DFT results

Q: What does PET-OMat-S (machine-learned potential) give for Zr₄Pd₄LiAg₃ (space group Imm2) (remark: doubtful: the cell and its end members may not have kept one structure)?
A: The alloy formation enthalpy from the I4mm parent compounds ZrPdAg and ZrPdLi is -4.617 meV/atom.